DFT results

Task: estimate the rev-vdW-DF2 result for an ordered monolayer of the carboxylic acid C13H26O2 (R-COOH → RCOO* + ½ H2, R = dodecyl) on bare Cu(111) (3.64 molecules per nm², 1 per cell) (remark: this kind of calculation missed its lab check).
Answer: z_max(molecules) − z_max(uncoated surface), excluding H atoms 12.8 Å

Task: estimate the DLPNO-CCSD(T)/CBS//B3LYP-D4 plus ωB97M-V/SMD solvation result for the cleavage of the Si–O bond by aqueous OH⁻ in the Si(OH)2F-OSi(OH)3 cluster model of SiO2 (no further explicit waters, etchant at 1 mol/L, associative path) (remark: this method missed its lab check; the change with temperature is unreliable; with so few waters the separated reactants lie too high, so the etchant seems too reactive).
Answer: log10(k_Eyring/s⁻¹) per bond at 80 °C with 1 mol/L etchant 7.2

Task: estimate the HISS result for amorphous indium gallium oxide (In:Ga = 1:1 in atomic ratio) with interstitial fluorine (site of a twofold-coordinated fluoride anion at charge -1, F–Ga and F–In distances of 1.97 and 2.24 Å respectively, Fermi energy at the conduction band edge, with respect to ½F2) (remark: a learned potential made the glass; not checked against measurements; one site in one model).
Answer: E^f (q = -1) -3.83 eV

Task: estimate the RPBE//rev-vdW-DF2 result for the Si-terminated TiSi(210) slab with TiBr4 adsorbed (bulk axes b < c < a) (remark: the same calculation in rev-vdW-DF2 missed its lab check on binding energies).
Answer: adsorption free energy in the harmonic approximation at 200 °C and 10 Pa 0.70 eV, adsorption free energy in the harmonic approximation at 300 °C and 10 Pa 0.97 eV and adsorption free energy in the harmonic approximation at 400 °C and 10 Pa 1.24 eV

Task: estimate the rev-vdW-DF2//r2SCAN+rVV10 result for the removal of one surface atom as Ru(g) on Ru(0001) + 4.0 F/nm² (adsorbed on the bare surface) (cell area 0.76 nm²) (remark: not checked against measurements; an upper bound).
Answer: minimum removal energy over the sites sampled, any ligands coming from the surface 8.20 eV

Task: estimate the r2SCAN+rVV10 result for Hf0.5Zr0.5O2 + 6.25 at.% Ti (cation basis), orthorhombic Pbca, antipolar (-2% biaxial strain relative to the polar phase's (111) plane, lowest-energy orientation for this phase, one Hf15Zr15Ti2O64 SQS cell).
Answer: V/N_cation 32.28 Å3 and mean biaxial stress (tension positive) -7.5 GPa

Task: estimate the r²SCAN result for a Ga atom (bonded to 5 O; 3.65 Å from the defect) at interstitial H (charge -1; as H on metal; nearest metals Ga at 1.7 Å, Zn at 1.8 Å, Zn at 2.1 Å, Zn at 3.3 Å and Ga at 3.7 Å) in a-InGaZnO4 (low density, 5.53 g/cc) (remark: not checked against measurements; a learned potential made the glass; usually not the lowest form at this charge; includes a lasting rearrangement of the glass; without the cell's charged background, about 0.2 eV higher per unit of positive charge; with the core hole its sign may differ).
Answer: initial-state Ga 1s core-level binding energy shift relative to the Ga average in the defect-free film 0.34 eV and ΔEB(Ga 1s, initial state) with respect to the same site in the defect-free cell -0.18 eV

Task: estimate the RPBE//r2SCAN+rVV10 result for the etch step Cl2(g) → Cl (on 1 Hf and 1 O) + Cl (on 2 Hf) (Cl2 breaking its Cl-Cl bond) on bare m-HfO2(001) surface (cell area 1.06 nm²) (remark: not checked against measurements; a barrierless path may exist; a higher saddle may lie on the way; the saddle covers only a later part of the step; the saddle may be that of another motion; the surface is metastable, as it has a lower form).
Answer: transition-state energy relative to the initial state of the path -0.02 eV, transition-state energy relative to the separated reactants -0.39 eV and overall barrier (largest rise from any state to a later one) 0.00 eV

Task: estimate the B2GP-PLYP-D3(BJ)//ωB97X-D3(BJ) result for gaseous TaMeCl3 (name: trichloro(methyl)tantalum) (remark: not checked against measurements).
Answer: ionization energy without geometry relaxation 7.16 eV, adiabatic IE 6.71 eV and vertical electron affinity 1.04 eV

Q: What does B2GP-PLYP-D3(BJ)//ωB97X-D3(BJ) give for the gas-phase dissociative ionization e⁻ + GaH2(OEt) → GaH2 + OEt⁺ (rearranged) + 2 e⁻ (remark: not checked against measurements)?
A: The 0 K thermochemical threshold energy is 10.37 eV.

Q: What does B2GP-PLYP-D3(BJ)//ωB97X-D3(BJ) give for the gas-phase dissociation Si(NMe2)2(OH) → Si(NMe2)(OH) + NMe2 (remark: not checked against measurements)?
A: The ΔE_diss(0 K) is 1.88 eV.

Q: What does r2SCAN+rVV10 give for the reaction BH3(g) + Cl* → BH2* + HCl(g) (exchange with a surface group; the two bonds swap partners) at a surface Si atom on (2×1) phase of Cl-capped Si(001) (simulation cell of area 2.36 nm²) (remark: not checked against measurements)?
A: The pre-reaction adsorption energy (negative = energetically favorable) is -0.22 eV, the energy of the separated products relative to the separated reactants is 0.70 eV, the ΔE_rxn from separated reactants to products still adsorbed on the surface is 0.28 eV and the desorption energy E_des of the gaseous product is 0.42 eV.

Task: estimate the CCSD(T)//ωB97X-D3(BJ) result for the insertion SiCl(CH3)3(g) + SiH2(g) → CH3Si(CH3)2SiH2Cl(g).
Answer: 298 K reaction enthalpy -196.3 kJ/mol

Task: estimate the rev-vdW-DF2 result for scission of SiCl3I* into SiCl3* and I* on Si-terminated MnP-type RhSi(011) (cell axes ordered b < a < c) (remark: this method missed its lab check; only an estimate, as no saddle converged).
Answer: activation energy (Ea) relative to the adsorbed reactant state 0.19 eV and apparent activation energy relative to the gas-phase reactant -0.49 eV

Q: What does PBE0-D3(BJ)/SMD//B3LYP-D4 give for the aqueous hydrolysis of the Si-N bond of Si(NHSiH3)(OSiH3)(OH)-NHSiH3 (SiON cluster model) assisted by H3PO4 (explicit solvation by 3 further H2O, 1 mol dm⁻³ etchant, by an associative mechanism) (remark: this method missed its lab check; the change with temperature is unreliable; ωB97M-V's Si-N barriers are far below those from measured etch rates)?
A: The log10(k_Eyring/s⁻¹) per bond at 80 °C with 1 mol/L etchant is 3.4 and the log10(k_Eyring/s⁻¹) per bond at 160 °C with 1 mol/L etchant is 3.1.

Q: What does PBE0-D3(BJ)//ωB97X-D3(BJ) give for the gas-phase bond fission of CuFCl yielding CuF + Cl (remark: not checked against measurements)?
A: The ΔE_diss(0 K) is 3.03 eV.

Q: What does r2SCAN ΔSCF on r2SCAN+rVV10 geometries give for a surface Zr atom (bonded to 6 O, and to F of the adsorbate; 1.4 Å below the adsorbate-free surface's top heavy atom; one of 2 alike) beside reacted F2 (split into 2 × F (on Zr)) on hydroxylated monoclinic ZrO2(-111), with 4.5 bridging OH per nm² (coverage 0.75 per nm²) (remark: its lab check passed, but had no case like this; its calibration, in a metal, may not carry over; other products may be lower; less sure for a transition metal in a compound)?
A: The Zr 3d5/2 XPS binding energy referred to the vacuum level of the surface before adsorption and calibrated to a single measured peak is 186.30 eV.

Q: What does ωB97M-V//ωB97X-D3(BJ) give for gaseous IMe (name: 1,3-dimethylimidazol-2-ylidene)?
A: The weight of C-centered 2p orbitals in the vertical-ionization hole orbital is 64 %, the weight of C-centered 2s orbitals in the vertical-ionization hole orbital is 29 % and the hole-orbital RMS radius (vertical ionisation) is 1.3 Å.

Task: estimate the PBE0-D3(BJ) result for the gas-phase reaction Si(OiPr)4 + HF → SiF(OiPr)3 + iPrOH (remark: not checked against measurements).
Answer: ΔH_298K for the reaction -29.8 kJ/mol and ΔS of reaction at T = 298 K and p = 1 bar 60 J/(mol K)

Q: What does GGA-PBEsol give for wurtzite GaN with P on 4.17% of the anion sites (stress-free, Ga48P2N46 cell) (remark: not checked against measurements)?
A: The kt^2 is 1.3 %.

Q: What does CCSD(T)//PBE0-D3(BJ) give for the gas-phase reaction Pt(MeCp)(CH3)3 → Pt(CH3)3 + MeCp (remark: not checked against measurements)?
A: The ΔH_298K of reaction is 321.6 kJ/mol.

Q: What does LAK give for cubic LuTl3 (Pm-3m) (r2SCAN-relaxed structure)?
A: The ballistic conductance per unit area across the (001) plane is 0.692 ×10¹⁵ S/m², the ballistic conductance per unit area across the (110) plane is 0.707 ×10¹⁵ S/m² and the ballistic conductance per unit area across the (111) plane is 0.691 ×10¹⁵ S/m².

Task: estimate the ωB97M-V//PBE0-D3(BJ) result for the gas-phase reaction SiCl3OCH(CH2N(CH3)2)(CH3) → CH3CHCHN(CH3)CH3 + SiCl3OH (remark: not checked against measurements).
Answer: ΔH_298K of reaction 53.8 kJ/mol

Q: What does GGA-PBEsol give for wurtzite Al0.67Sc0.33N with B on 2.08% of the cation sites (stress-free, one quasi-random Al31Sc16BN48 cell, uniform polarization reversal through the layered hexagonal structure) (remark: the same calculation in r2SCAN+rVV10 missed its lab check; real films switch at far lower fields)?
A: The intrinsic coercive field from the maximum slope of the switching path, forward is 11.7 MV/cm and the intrinsic coercive field from the maximum slope of the switching path, backward is 10.5 MV/cm.